At the r2SCAN+D3(BJ)-ATM level, orthorhombic SrO2 in Immm shows a static permittivity of 8.5.

At the HSEsol level, cubic MgScAu2 in Fm-3m shows a density of states within about 0.2 eV of the Fermi level of 0.402 states/eV per atom and a mean Fermi velocity of 9.097 10⁵ m/s.

According to DFT-r2SCAN, AlGeP in P3m1 has a lowest optical phonon at the zone centre (negative if imaginary) of 75.76 cm⁻¹, a mean lattice thermal conductivity at 300 K of 46.35 W/(m K), a lattice thermal conductivity across the c axis at 300 K of 53.92 W/(m K), a lattice thermal conductivity along the c axis at 300 K of 31.23 W/(m K) and a mean lattice thermal conductivity at 300 K with a single isotope of each element of 50.10 W/(m K).

According to DFT-HSE06, hexagonal YAl2 in P6/mmm has a volume of 20.8 Å³ per atom.

At the DFT-PBEsol level, rhombohedral SrMgCuZn in R3m shows a resistivity at 300 K of 12.1 μΩ cm.

At the PET-MAD-S 1.6 (machine-learned potential) level, tetragonal Ni2B in I4/mcm (external pressure of 6 GPa) (remark: without LO-TO splitting) shows a top optical phonon of 507 cm⁻¹.

At the DFT-r2SCAN level, BaAl2Te2Se2 in Pnc2 shows a volume of 32.7 Å³ per atom.

According to PET-OMAD-S (machine-learned potential), orthorhombic CaMg2Te3 in Immm (remark: without LO-TO splitting) has a top optical phonon of 212 cm⁻¹.

According to AM05, KLiMg2Bi2 in P4mm has an energy of formation of -0.38 eV per atom.

At the DFT (LDA) level, GaTe in R-3m (+1.5% uniaxial strain along [11-20]) shows a calculated band gap of 0.00 eV. Experimentally, unstrained GaTe (C2/m) has a band gap of 1.69 eV (298 K).

According to OFR2, tetragonal SrMg2PtCd in I4mm has an energy of formation of -0.50 eV per atom.

According to SCAN+rVV10, Sr2OI2 in Ibam (+2% biaxial strain in the (100) plane, other dimensions held) has an energy relative to the unstrained cell of 5.692 meV/atom and a mean in-plane stress, positive in tension of 1.434 GPa.

At the PET-MAD-S 1.6 (machine-learned potential) level, tetragonal Pt2CuAl3 in P4/mmm shows a volume of 14.1 Å³ per atom.

According to DFT-r2SCAN, orthorhombic TiMoN2 in Pmmn has a lattice constant a of 2.876 Å, a lattice constant b of 5.399 Å, a lattice constant c of 4.975 Å, a density of 7.386 g/cm³ and a mean distance to the nearest neighbour of 2.127 Å.

At the DFT-PBEsol level, rhombohedral InGa4N2As3 in R3m (remark: without LO-TO splitting) shows a top optical phonon of 582 cm⁻¹.

According to LDA+SOC, cubic KTlGeCl6 in F-43m has a mean electron mass of 0.35 electron masses.